Computed values

Within r²SCAN, an In atom (bonded to 5 O; to 6 O without the defect; 2.50 Å from the defect) at interstitial H (charge -1; as a hydroxyl; nearest metals In at 2.4 Å, In at 2.5 Å, In at 2.5 Å, In at 2.9 Å and Ga at 3.2 Å) in amorphous In-Ga-O with In:Ga = 2:1 (remark: such values missed their lab check, which had only other elements; a learned potential made the glass; it may ionize in a larger cell; metals trap two of the electrons, and in HSE06 such forms are almost never as stable as charge +1; includes a lasting rearrangement of the glass; the sign means little, as η is near 1) is found to have a quadrupole coupling C_Q of ¹¹⁵In of 235 MHz and a field-gradient asymmetry η of 0.94.
Within LAK on r2SCAN geometries, an In atom (bonded to 5 O; to 6 O without the defect; 3.51 Å from the defect) at an O vacancy holding one H (charge +1; as H on metal; the missing O was bonded to 3 In; nearest metals In at 1.9 Å, In at 2.1 Å, In at 2.3 Å, In at 3.1 Å and Ga at 3.3 Å) in amorphous 2:1:1 indium-gallium-zinc oxide (remark: such values missed their lab check, which had only other elements; a learned potential made the glass; the sign means little, as η is near 1) is found to have a quadrupole coupling C_Q of ¹¹⁵In of 150 MHz.
Within HSE06 on r2SCAN geometries, an In atom (bonded to 4 O; 3.95 Å from the defect) at interstitial H (charge -1; as H on metal; nearest metals In at 1.8 Å, In at 2.3 Å, In at 2.4 Å, In at 3.6 Å and In at 3.7 Å) in amorphous In-Zn-O with In:Zn = 5:1 (remark: such values missed their lab check, which had only other elements; a learned potential made the glass; usually not the lowest form at this charge; includes a lasting rearrangement of the glass) is found to have a quadrupole coupling C_Q of ¹¹⁵In of 251 MHz.
Within r²SCAN, an In atom (bonded to 6 O; 3.41 Å from the defect) at an O vacancy with one H 3.7 Å away (charge -1; as H on metal; the missing O was bonded to 2 In and 1 Ga; the metals nearest to the vacant site are In at 2.0 Å, In at 2.0 Å, In at 3.4 Å, In at 3.4 Å and In at 3.5 Å) in amorphous In-Ga-O with In:Ga = 3:1 (remark: such values missed their lab check, which had only other elements; a learned potential made the glass; metals trap two of the electrons, and in HSE06 such forms are almost never as stable as charge +1) is found to have a quadrupole coupling C_Q of ¹¹⁵In of 319 MHz and a field-gradient asymmetry η of 0.35.
Within HSE06 on r2SCAN geometries, an In atom (bonded to 6 O; 3.73 Å from the defect) at interstitial H (charge -1; as H on metal; nearest metals Zn at 1.6 Å, In at 1.9 Å, Ga at 2.8 Å, In at 2.9 Å and Ga at 3.0 Å) in amorphous 4:1:1 indium-gallium-zinc oxide (remark: such values missed their lab check, which had only other elements; a learned potential made the glass; usually not the lowest form at this charge; includes a lasting rearrangement of the glass; the sign means little, as η is near 1) is found to have a quadrupole coupling C_Q of ¹¹⁵In of -118 MHz.
An In atom (bonded to 5 O; 3.50 Å from the defect) at an O vacancy (charge +2; the missing O was bonded to 2 In and 1 Ga; nearest metals Ga at 2.1 Å, In at 2.4 Å, In at 2.4 Å, Zn at 2.9 Å and In at 3.5 Å) in amorphous 10:1:1 indium-gallium-zinc oxide was studied in LAK on r2SCAN geometries (remark: such values missed their lab check, which had only other elements; a learned potential made the glass; the sign means little, as η is near 1), where its quadrupole coupling C_Q of ¹¹⁵In equals -157 MHz.
An In atom (bonded to 5 O; 3.94 Å from the defect) at an O vacancy holding one H (charge -1; as H on metal; the missing O was bonded to 4 In; nearest metals In at 1.8 Å, In at 1.9 Å, In at 2.1 Å, In at 2.8 Å and Ga at 3.7 Å) in amorphous 5:1:3 indium-gallium-zinc oxide was studied in HSE06 on r2SCAN geometries (remark: such values missed their lab check, which had only other elements; a learned potential made the glass; it may ionize in a larger cell; metals trap two of the electrons, and in HSE06 such forms are almost never as stable as charge +1), where its quadrupole coupling C_Q of ¹¹⁵In equals -334 MHz.
Within HSE06 on r2SCAN geometries, an In atom (bonded to 5 O at 2.06 to 2.18 Å) in amorphous 3:1:1 indium-gallium-zinc oxide (quenched, defect-free, sample ID 6) (remark: such values missed their lab check, which had only other elements; a learned potential made the glass) is found to have a quadrupole coupling C_Q of ¹¹⁵In of 118 MHz.
Within r²SCAN, an In atom (bonded to 5 O at 2.05 to 2.16 Å) in am-In2O3 (quenched, defect-free, sample ID 6) (remark: such values missed their lab check, which had only other elements; a learned potential made the glass) is found to have a quadrupole coupling C_Q of ¹¹⁵In of -127 MHz and a field-gradient asymmetry η of 0.75.
An In atom (bonded to 5 O; 3.56 Å from the defect) at an O vacancy with one H 2.0 Å away (charge -1; as H on metal; the missing O was bonded to 1 In, 1 Ga and 1 Zn; the metals nearest to the vacant site are Zn at 1.6 Å, Ga at 1.7 Å, In at 2.3 Å, Zn at 3.4 Å and In at 3.4 Å) in amorphous 5:1:6 indium-gallium-zinc oxide was studied in HSE06 on r2SCAN geometries (remark: such values missed their lab check, which had only other elements; a learned potential made the glass; it may ionize in a larger cell; metals trap two of the electrons, and in HSE06 such forms are almost never as stable as charge +1), where its quadrupole coupling C_Q of ¹¹⁵In equals 157 MHz.
An In atom (bonded to 5 O; 3.41 Å from the defect) at an O vacancy with one H 3.5 Å away (charge -1; as H on metal; the missing O was bonded to 1 In, 1 Ga and 1 Zn; the metals nearest to the vacant site are Zn at 1.7 Å, In at 1.9 Å, In at 2.4 Å, Zn at 3.3 Å and In at 3.4 Å) in amorphous 2:1:2 indium-gallium-zinc oxide was studied in r²SCAN (remark: such values missed their lab check, which had only other elements; a learned potential made the glass; it may ionize in a larger cell; metals trap two of the electrons, and in HSE06 such forms are almost never as stable as charge +1), where its quadrupole coupling C_Q of ¹¹⁵In equals 184 MHz and its field-gradient asymmetry η equals 0.49.
Within HSE06 on r2SCAN geometries, an In atom (bonded to 5 O; 1.96 Å from the defect) at an O vacancy (charge +2; the missing O was bonded to 4 In; nearest metals In at 2.0 Å, In at 2.3 Å, In at 2.3 Å, In at 2.4 Å and Ga at 3.8 Å) in amorphous In-Ga-Zn oxide (In:Ga:Zn = 2:3:1) (remark: such values missed their lab check, which had only other elements; a learned potential made the glass; includes a lasting rearrangement of the glass; the sign means little, as η is near 1) is found to have a quadrupole coupling C_Q of ¹¹⁵In of 153 MHz.
An In atom (bonded to 5 O; 3.69 Å from the defect) at an O vacancy (charge +2; the missing O was bonded to 3 Zn; nearest metals Zn at 2.1 Å, Zn at 2.2 Å, Zn at 2.8 Å, Zn at 2.8 Å and Zn at 3.2 Å) in amorphous In-Zn-O with In:Zn = 1:2 was studied in r²SCAN (remark: such values missed their lab check, which had only other elements; a learned potential made the glass), where its quadrupole coupling C_Q of ¹¹⁵In equals 294 MHz and its field-gradient asymmetry η equals 0.85.
An In atom (bonded to 5 O at 2.03 to 2.23 Å) in amorphous In-Zn-O with In:Zn = 2:1 (quenched, defect-free, sample ID 5) was studied in r²SCAN (remark: such values missed their lab check, which had only other elements; a learned potential made the glass), where its quadrupole coupling C_Q of ¹¹⁵In equals -225 MHz and its field-gradient asymmetry η equals 0.33.
An In atom (bonded to 5 O and 1 H; to 6 O without the defect; 2.20 Å from the defect) at an O vacancy holding one H (charge -1; as H on metal; the missing O was bonded to 2 In, 1 Ga and 1 Zn; nearest metals Zn at 1.8 Å, Ga at 2.0 Å, In at 2.2 Å, In at 2.6 Å and In at 3.3 Å) in amorphous 3:2:1 indium-gallium-zinc oxide was studied in LAK on r2SCAN geometries (remark: such values missed their lab check, which had only other elements; a learned potential made the glass; it may ionize in a larger cell; metals trap two of the electrons, and in HSE06 such forms are almost never as stable as charge +1; includes a lasting rearrangement of the glass), where its quadrupole coupling C_Q of ¹¹⁵In equals 244 MHz.
An In atom (bonded to 6 O at 2.05 to 2.35 Å) in amorphous In-Ga-O with In:Ga = 1:1 (quenched, defect-free, sample ID 6) was studied in r²SCAN (remark: such values missed their lab check, which had only other elements; a learned potential made the glass), where its quadrupole coupling C_Q of ¹¹⁵In equals 283 MHz and its field-gradient asymmetry η equals 0.68.
An In atom (bonded to 6 O at 2.10 to 2.25 Å) in amorphous 2:1:3 indium-gallium-zinc oxide (quenched, defect-free, sample ID 5) was studied in HSE06 on r2SCAN geometries (remark: such values missed their lab check, which had only other elements; a learned potential made the glass), where its quadrupole coupling C_Q of ¹¹⁵In equals 128 MHz.
Within r²SCAN, an In atom (bonded to 5 O and 1 H; to 5 O without the defect; 2.21 Å from the defect) at an O vacancy holding one H (charge +1; as H on metal; the missing O was bonded to 1 In and 2 Zn; nearest metals Zn at 1.7 Å, Zn at 1.9 Å, In at 2.2 Å, Zn at 3.3 Å and Zn at 3.5 Å) in amorphous In-Zn-O with In:Zn = 1:1 (remark: such values missed their lab check, which had only other elements; a learned potential made the glass) is found to have a quadrupole coupling C_Q of ¹¹⁵In of 316 MHz and a field-gradient asymmetry η of 0.11.